{"compound": "silicon-rich hydrogenated amorphous silicon nitride (SiN:H) with 13% H (modelled as Si52N56H16)", "system": "reaction Si-N + NH3 → Si-NH2 + H-N of one molecule with one Si-N bond, at one 1.75 Å bond picked for a low transition state, with the attacked Si bonded to 3 N and 1 Si, and the leaving N to 1 H and 2 Si at angles of 109° and 123° to the bond", "method": "transition-state theory on r2SCAN+rVV10", "remark": "not checked against measurements; the glass is a bond-switching model; the attacked bond doesn't fully break; no tunnelling or back reaction", "log10(A/s⁻¹) at 900 °C (ZPE term included in A)": 13.6}
{"compound": "gaseous WF5(OEt)⁺", "system": "doublet, cation of: ethoxopentafluorotungsten", "method": "ωB97X-D3(BJ)", "remark": "the ion is at best metastable", "highest Hirshfeld-partitioned spin population at a single F center": 0.02, "Hirshfeld spin on the OEt group": 0.96}
{"compound": "Pbcn HfO2 (100) slab in vacuum (6 cation layers)", "system": "4.9 × 5.7 × 5.2 Å cell setting, bare surfaces, lateral lattice parameters relaxed, areas from the unrelaxed slab", "method": "r2SCAN+rVV10", "remark": "not checked against measurements", "specific surface energy (mean of both faces) [J/m^2]": 2.28, "total energy relative to the bulk m-phase (P21/c) [meV per cation]": 826.0, "E(parent bulk) − E(monoclinic P21/c bulk) [meV per cation]": 120.4, "absolute difference in E_vac between the top and bottom surfaces [eV]": 0.00}
{"compound": "bare Ru(0001)", "system": "Si atom (bonded to N and 3 C) of intact adsorbed SiMe3(NEt2), coverage 0.99 per nm²", "method": "RPBE ΔSCF on r2SCAN+rVV10 geometries", "remark": "its lab check passed, but had no case like this; the hole is probably overscreened in this small cell", "binding energy of the Si 2p3/2 photoemission line (zero at the Fermi level, calibrated using one measured line) [eV]": 101.07}
{"compound": "β-Si3N4(0001) with 6.0 NH2 and 6.0 NH per nm²", "system": "band of the N-H stretch of hydrogen-bonded NH2 bonded to Si (one mode per cell) at the reacting site after the step N-H* + Hf(NEtMe)4 → N-Hf(NEtMe)3* + HNEtMe, 1.5 nm² cell", "method": "rev-vdW-DF2", "remark": "not checked against measurements; the product may have lower forms", "IR band intensity per simulation cell (electric field along the surface normal) [km/mol]": 80}
{"compound": "GaN(0001) with H background coverage around the reaction site", "system": "reaction GaCl(g) + NH2* → NH(GaHCl)* (insertion in a surface bond) at a surface Ga atom, H on 3 of every 4 surface atoms, including a neighbouring Ga, 1.05 nm² slab cell", "method": "RPBE//r2SCAN+rVV10", "remark": "not checked against measurements; the surface rearranged as it relaxed", "adsorption energy before reaction (negative if bound) [eV]": -1.18, "E_rxn (product vs. separated reactants) [eV]": 0.03}
{"compound": "the gas-phase reaction Al(CH3)2Cp → Al(cyclo[CCHCHCHCH])(CH3) + CH4", "method": "transition-state theory on r2SCAN-D4//PBE0-D3(BJ) with Lindemann falloff", "remark": "the same calculation in ωB97M-V missed its lab check on main-group rates", "log10 k (s⁻¹) at 300 °C in 100 Pa N2": -11.2}
{"compound": "H2SO4-assisted hydrolysis of the Si–O bond in the SiO2 cluster model Si(OH)3-OSi(OH)3 in aqueous solution", "system": "associative alternative to the most favorable pathway found, 1 M etchant as a preformed complex, 3 added explicit waters", "method": "PBE0-D3(BJ)/SMD//B3LYP-D4", "remark": "this method missed its lab check", "effective activation Gibbs energy at 25 °C (maximum rise above the lowest preceding minimum, reactants included) [kJ/mol]": 78.8}
{"compound": "CH3CH2C_ads → CH3CHC_ads + H_ads step on the Ru/Si-terminated surface of CsCl-type RuSi(110)", "method": "RPBE//rev-vdW-DF2", "remark": "not checked against measurements", "reaction energy with each species adsorbed separately [eV]": 0.14}
{"compound": "OH-terminated SiO2(101) (α-cristobalite, single silanols, 4.9 OH nm⁻²)", "system": "etch step (*O)3SiCl + HF(g) → (*O)3SiF + HCl(g) (HF replacing Cl), 1.63 nm² slab model", "method": "HSE06-D3(BJ)//r2SCAN+rVV10 with a ωB97M-V cluster correction", "remark": "r2SCAN+rVV10 missed its lab check on barriers; a higher saddle may lie on the way", "E(TS) − E(adsorbed reactants) [eV]": 1.93, "ETS (relative to separated reactants) [eV]": 1.25, "reverse barrier from the adsorbed products [eV]": 2.06}
{"compound": "gas-phase reaction TeHPh → Te + C6H6", "method": "ωB97M-V//PBE0-D3(BJ)", "remark": "not checked against measurements; the products need a change of spin", "one-step enthalpic barrier at 298 K [kJ/mol]": 136.2, "ΔG‡ (298 K, 1 bar), one step [kJ/mol]": 140, "ΔG‡ (500 K, 1 bar), one step [kJ/mol]": 142, "ΔG‡ (700 K, 1 bar), one step [kJ/mol]": 145}
{"compound": "NiAl", "space_group": "Pm-3m, no. 221", "system": "compressive loading in the [100] direction, uniaxial stress state", "method": "DFT (r2SCAN)", "Ni–Ni distance for the most elongated neighbor pair under 10% compressive strain [Å]": 2.976}